First-principles data

ZnCd₄STeSe₃ (C2) (uniaxial strain ∥ [010]: +1.6%) was studied in PBEsol, where its total energy per atom referenced to zero strain equals 0.618 meV atom⁻¹ and its uniaxial stress σ (positive in tension) equals 0.488 GPa.
Within MACE-MPA-0 (machine-learned potential), ε1-Cu3Ge (Pmmn) (+0.8% uniaxial strain along [010]) is found to have a total energy per atom referenced to zero strain of 0.265 meV atom⁻¹ and a uniaxial stress σ (positive in tension) of 0.812 GPa.
Within PET-OMat-S (machine-learned potential), Ni₂Ce₃B₂N₃ (I4/mmm) (ε_biax = -1% in the (001) plane) is found to have a total energy per atom referenced to zero strain of 2.450 meV atom⁻¹ and an average of the two in-plane principal stresses (tension taken as positive) of -3.120 GPa.
W (Fd3̄m) (ε_biax = +0.75% in the (001) plane) was studied in GFN1-xTB (tight binding), where its total energy per atom referenced to zero strain equals 1.291 meV atom⁻¹ and its average of the two in-plane principal stresses (tension taken as positive) equals 1.309 GPa.
NaLiRaSnSe4 (I-4) (-0.8% biaxial strain in the (001) plane) was studied in PET-MAD-S 1.6 (machine-learned potential), where its total energy per atom referenced to zero strain equals 0.692 meV atom⁻¹ and its average of the two in-plane principal stresses (tension taken as positive) equals -0.462 GPa.
Within PET-MAD-S 1.6 (machine-learned potential), Ti8CoIr (P21/m) (+0.75% shear strain between [001] and [100]) is found to have a total energy per atom referenced to zero strain of 0.158 meV atom⁻¹ and a shearing stress of 0.414 GPa.
Zr5Ge3 (P63/mcm) (+1% biaxial strain in the (0001) plane) was studied in PET-MAD-S 1.6 (machine-learned potential), where its total energy per atom referenced to zero strain equals 3.375 meV atom⁻¹ and its average of the two in-plane principal stresses (tension taken as positive) equals 2.668 GPa.
Within SevenNet-l3i5 (machine-learned potential), rock-salt NaF (Fm-3m) (+1.6% biaxial strain in the (001) plane) is found to have a total energy per atom referenced to zero strain of 1.831 meV atom⁻¹ and an average of the two in-plane principal stresses (tension taken as positive) of 1.357 GPa.